When glassy Al–Y–Hf–O–N (24.9 at.% Al, 14.4 at.% Y, 4.4 at.% Hf, 33.2 at.% O and 23.1 at.% N) is calculated with r2SCAN+rVV10 (remark: a learned potential made the glass), the density ρ is 4.710 g/cm3, the elastic modulus is 145 GPa, the cation coordination number (mean) is 4.95, the mean bond length is 2.077 Å and the formation energy per atom (E$_{form}$) is -2.64 eV/atom. We ran r2SCAN+rVV10 on glassy GeAsTeSe (atomic ratio Ge:As:Te:Se = 31:19:18:32) (remark: a learned potential made the glass) and found that its density ρ is 4.795 g/cm3, its elastic modulus is 22.7 GPa, its mean coordination is 2.81, its mean bond length is 2.499 Å and its formation energy per atom (E$_{form}$) is -0.0473 eV/atom. We ran r2SCAN+rVV10 on amorphous Al71B29 oxide (remark: a learned potential made the glass) and found that its density ρ is 2.921 g/cm3, its elastic modulus is 142 GPa, its cation coordination number (mean) is 4.30, its mean bond length is 1.729 Å and its formation energy per atom (E$_{form}$) is -3.01 eV/atom. We ran r²SCAN on melt-quenched amorphous CoTaNb (atomic ratio Co:Ta:Nb = 67:19:14) (remark: a learned potential made the glass) and found that its density ρ is 11.06 g/cm3, its mean coordination is 12.4, its mean bond length is 2.653 Å and its formation energy per atom (E$_{form}$) is 0.0424 eV/atom. When glassy Si–Ca–O (27.3 at.% Si, 9.1 at.% Ca and 63.6 at.% O) is calculated with r2SCAN+rVV10 (remark: a learned potential made the glass), the density ρ is 2.552 g/cm3, the elastic modulus is 71.4 GPa, the cation coordination number (mean) is 4.45, the mean bond length is 1.872 Å and the formation energy per atom (E$_{form}$) is -3.07 eV/atom. We ran r2SCAN+rVV10 on glassy AsS$_{3}$ (remark: a learned potential made the glass) and found that its density ρ is 2.621 g/cm3, its elastic modulus is 11.4 GPa, its mean coordination is 2.25, its mean bond length is 2.203 Å and its formation energy per atom (E$_{form}$) is -0.0125 eV/atom. We ran r2SCAN+rVV10 on glassy Hf–Ti–O (21.3 at.% Hf, 12 at.% Ti and 66.7 at.% O) (remark: a learned potential made the glass) and found that its density ρ is 7.602 g/cm3, its elastic modulus is 155 GPa, its cation coordination number (mean) is 6.28, its mean bond length is 2.062 Å and its formation energy per atom (E$_{form}$) is -3.58 eV/atom. When amorphous Zr42Hf31La27 oxynitride with 40% N is calculated with r2SCAN+rVV10 (remark: a learned potential made the glass), the density ρ is 6.964 g/cm3, the elastic modulus is 114 GPa, the cation coordination number (mean) is 5.97, the mean bond length is 2.255 Å and the formation energy per atom (E$_{form}$) is -2.86 eV/atom. When glassy GeSeS (atomic ratio Ge:Se:S = 8:77:15) is calculated with r2SCAN+rVV10 (remark: a learned potential made the glass), the density ρ is 3.959 g/cm3, the elastic modulus is 13.1 GPa, the mean coordination is 2.16, the mean bond length is 2.326 Å and the formation energy per atom (E$_{form}$) is 0.0242 eV/atom. We ran r2SCAN+rVV10 on glassy Hf–Ta–O (15.7 at.% Hf, 15.1 at.% Ta and 69.2 at.% O) (remark: a learned potential made the glass) and found that its density ρ is 8.657 g/cm3, its elastic modulus is 121 GPa, its cation coordination number (mean) is 6.24, its mean bond length is 2.054 Å and its formation energy per atom (E$_{form}$) is -3.36 eV/atom. When glassy Ta–La–Sc–O (21.9 at.% Ta, 4.7 at.% La, 4.7 at.% Sc and 68.8 at.% O) is calculated with r2SCAN+rVV10 (remark: a learned potential made the glass), the density ρ is 7.064 g/cm3, the elastic modulus is 88.6 GPa, the cation coordination number (mean) is 5.97, the mean bond length is 2.095 Å and the formation energy per atom (E$_{form}$) is -3.25 eV/atom. We ran r2SCAN+rVV10 on glassy In–Zn–Sn–O (16.1 at.% In, 12.9 at.% Zn, 11.3 at.% Sn and 59.7 at.% O) (remark: a learned potential made the glass) and found that its density ρ is 6.455 g/cm3, its elastic modulus is 109 GPa, its cation coordination number (mean) is 5.29, its mean bond length is 2.088 Å and its formation energy per atom (E$_{form}$) is -1.72 eV/atom.